Calculated properties

The reaction [CHO2]* + Mo(CO)6 → [CHO2]Mo(CO)5* + CO at a full inhibitor layer of HCOOH (bound by HCOOH + OH* → CHO2* + H2O; 4.1 per nm²) on amorphous SiO2 film surface with an areal OH density of 4.1/nm² (1.45 nm² slab cell, gas phase at 10 Pa) was studied in transition-state theory on optB88-vdW//r2SCAN+rVV10 (remark: not checked against measurements; one patch of a glass that a learned potential made; the slab has a lower form; with estimated vibrations), where its Ea,des of the gaseous product at 250 °C (Arrhenius) equals 0.16 eV and its common logarithm of k_des in s⁻¹ for the volatile product at 250 °C equals 12.0.
The reaction OH* + AcOH → OAc* + H2O (AcOH = acetic acid) on hydroxylated monoclinic ZrO2(-111) with 4.5 bridging OH nm⁻² (1.33 nm² slab cell, gas phase at 10 Pa) was studied in transition-state theory on r2SCAN+rVV10 (remark: not checked against measurements; an upper limit; the product isn't quite the equation's), where its Ea,des of the gaseous product at 250 °C (Arrhenius) equals 0.48 eV, its log₁₀ of the Arrhenius prefactor for desorption of the gaseous reaction product, in s⁻¹, at 250 °C equals 16.6 and its common logarithm of k_des in s⁻¹ for the volatile product at 250 °C equals 11.9.
The reaction O-H* + Ru(acac)3 → O-Ru(acac)2* + Hacac (Ru(acac)3 = tris(acetylacetonato)ruthenium) on amorphous Ta2O5 film surface with an areal OH density of 4.7/nm² (1.27 nm² slab cell, gas phase at 10 Pa) was studied in transition-state theory on HSE06-D3(BJ)//r2SCAN+rVV10 (remark: not checked against measurements; one patch of a glass that a learned potential made; the slab has a lower form), where its Ea,des of the gaseous product at 250 °C (Arrhenius) equals 1.59 eV and its common logarithm of k_des in s⁻¹ for the volatile product at 250 °C equals 3.0.
The reaction [C6H6N]* + Mo(PhEt)2 → [C6H6N]Mo(PhEt)* + PhEt (Mo(PhEt)2 = bis(ethylbenzene)molybdenum) at a full inhibitor layer of aniline (bound by aniline → C6H6N* + ½ H2; 4.5 per nm²), less one molecule per cell, on clean TiN(100) surface (1.78 nm² slab cell, gas phase at 10 Pa) was studied in transition-state theory on optB88-vdW//r2SCAN+rVV10 (remark: not checked against measurements; with estimated vibrations), where its Ea,des of the gaseous product at 250 °C (Arrhenius) equals 0.85 eV and its common logarithm of k_des in s⁻¹ for the volatile product at 250 °C equals 7.9.
Within transition-state theory on HSE06-D3(BJ)//r2SCAN+rVV10, the reaction Ru(tmm)(CO)3 → Ru(tmm)(CO)2* + CO (Ru(tmm)(CO)3 = tricarbonyl(trimethylenemethane)ruthenium) on amorphous Si2N2O with 1.7 NH2, 3.4 OH and 3.4 NH per nm² (1.18 nm² cell, gas at 10 Pa) (remark: not checked against measurements; its edge-sharing tetrahedra may be unusually reactive; one patch of a glass that a learned potential made; the slab has a lower form; with estimated vibrations) is found to have an Ea,des of the gaseous product at 250 °C (Arrhenius) of 0.20 eV and a common logarithm of k_des in s⁻¹ for the volatile product at 250 °C of 11.4.
The reaction O-H* + Ru(EtCp)2 → O-Ru(EtCp)* + EtCpH (Ru(EtCp)2 = bis(ethylcyclopentadienyl)ruthenium) at a full inhibitor layer of butylphosphonic acid (bound by BuPO3H2 + OH* → PC4H10O3* + H2O; 1.4 per nm²), less one molecule per cell, on a-WO3 with 4.1 OH/nm² (W native oxide model) (1.46 nm² slab cell, gas phase at 10 Pa) was studied in transition-state theory on optB88-vdW//r2SCAN+rVV10 (remark: not checked against measurements; one patch of a glass that a learned potential made; the separated products may be too high; with estimated vibrations), where its Ea,des of the gaseous product at 250 °C (Arrhenius) equals 0.91 eV and its common logarithm of k_des in s⁻¹ for the volatile product at 250 °C equals 10.8.
The reaction O-H* + Ru(EtCp)2 → O-Ru(EtCp)* + EtCpH (Ru(EtCp)2 = bis(ethylcyclopentadienyl)ruthenium) at a full inhibitor layer of ethanol (bound by EtOH + OH* → C2H5O* + H2O; 4.1 per nm²), less one molecule per cell, on amorphous TiO2 film surface with an areal OH density of 4.1/nm² (1.46 nm² slab cell, gas phase at 10 Pa) was studied in transition-state theory on optB88-vdW//r2SCAN+rVV10 (remark: not checked against measurements; one patch of a glass that a learned potential made; the separated products may be too high; with estimated vibrations), where its Ea,des of the gaseous product at 250 °C (Arrhenius) equals 1.55 eV and its common logarithm of k_des in s⁻¹ for the volatile product at 250 °C equals 3.3.
Within transition-state theory on HSE06-D3(BJ)//r2SCAN+rVV10, the reaction NH2* + CF3COOH → O2CCF3* + NH3 on amorphous Si3N4 with 4.3 NH2 and 4.3 NH per nm² (1.16 nm² cell, gas at 10 Pa) (remark: not checked against measurements; its edge-sharing tetrahedra may be unusually reactive; one patch of a glass that a learned potential made; the slab has a lower form) is found to have an Ea,des of the gaseous product at 250 °C (Arrhenius) of 0.40 eV and a common logarithm of k_des in s⁻¹ for the volatile product at 250 °C of 11.2.
The reaction Mo(C6H6)2 → Mo(C6H6)* + C6H6 on amorphous HfO2 film surface with an areal OH density of 6.7/nm² (1.19 nm² slab cell, gas phase at 10 Pa) was studied in transition-state theory on HSE06-D3(BJ)//r2SCAN+rVV10 (remark: not checked against measurements; its electronic state is in doubt; one patch of a glass that a learned potential made), where its Ea,des of the gaseous product at 250 °C (Arrhenius) equals 0.55 eV and its common logarithm of k_des in s⁻¹ for the volatile product at 250 °C equals 9.8.
Within transition-state theory on r2SCAN+rVV10, the reaction [C5H6O2]H* + Ta(NMe2)5 → [C5H6O2]Ta(NMe2)4* + HNMe2 (Ta(NMe2)5 = pentakis(dimethylamido)tantalum) at a full inhibitor layer of acetylacetone (enol) (bound by Hacac → C5H7O2* + ½ H2; 2.5 per nm²) on bare Ru(0001) (1.57 nm² cell, gas at 10 Pa) (remark: not checked against measurements; with estimated vibrations) is found to have an Ea,des of the gaseous product at 250 °C (Arrhenius) of 0.78 eV, a log₁₀ of the Arrhenius prefactor for desorption of the gaseous reaction product, in s⁻¹, at 250 °C of 17.1 and a common logarithm of k_des in s⁻¹ for the volatile product at 250 °C of 9.6.
Within transition-state theory on HSE06-D3(BJ)//r2SCAN+rVV10, the reaction C3H9OSi* + H2 → C3H10OSi + H* at a full inhibitor layer of (dimethylamino)trimethylsilane (bound by SiMe3(NMe2) + H* → SiC3H9* + C2H7N; 2.7 per nm²) on a-MoO3 surface (4.1 OH nm⁻²) representing the native oxide of molybdenum (1.46 nm² slab cell, gas phase at 10 Pa) (remark: r2SCAN+rVV10 missed its lab check on layers' densities and losses; one patch of a glass that a learned potential made) is found to have an Ea,des of the gaseous product at 250 °C (Arrhenius) of 0.60 eV and a common logarithm of k_des in s⁻¹ for the volatile product at 250 °C of 11.7.
Within transition-state theory on ωB97M-V//r2SCAN+rVV10, the reaction O-H* + SiH2Cl2 → O-SiH2Cl* + HCl on amorphous Al2O3 film surface with an areal OH density of 7.2/nm² (1.11 nm² slab cell, gas phase at 10 Pa) (remark: not checked against measurements; one patch of a glass that a learned potential made; other bonds change too; the slab has a lower form) is found to have an Ea,des of the gaseous product at 250 °C (Arrhenius) of 0.37 eV and a common logarithm of k_des in s⁻¹ for the volatile product at 250 °C of 11.5.
Within transition-state theory on rev-vdW-DF2//r2SCAN+rVV10, the reaction C4H10O3P* + H2 → BuPO3H2 + H* at a full inhibitor layer of butylphosphonic acid (bound by BuPO3H2 → PC4H10O3* + ½ H2; 5.4 per nm²) on pristine Cu(111) (1.48 nm² slab cell, gas phase at 10 Pa) (remark: r2SCAN+rVV10 missed its lab check on layers' densities and losses) is found to have an Ea,des of the gaseous product at 250 °C (Arrhenius) of 1.47 eV and a common logarithm of k_des in s⁻¹ for the volatile product at 250 °C of 7.1.